Li2CuAs [F-43m] by RPA@r²SCAN -> formation energy -0.57 eV per atom
BeCd3SeTe3 [Pmm2] by MS-PBEl -> formation energy -0.43 eV per atom
AgLaZnIn2 [I-4m2] by PBEsol -> formation energy -0.34 eV per atom
BaRh2Ge2 [I4/mmm] by BEEF-vdW -> formation energy -0.74 eV per atom
SnBiO2Br [I4mm] by HSE06 (remark: doubtful: it includes the strain energy of another functional's geometry) -> formation energy -1.20 eV per atom
ordered Sn0.8Ge0.2Te [I4] by r²SCAN+rVV10 (remark: doubtful: it includes the strain energy of another functional's geometry) -> formation energy -0.22 eV per atom
Ti4Mo3Rh [Pmmm] by MACE-MPA-0 (machine-learned potential) -> formation energy -0.29 eV per atom
ordered Mg0.6Zn0.4Se [R-3m] by MACE-MPA-0 (machine-learned potential) -> formation energy -0.90 eV per atom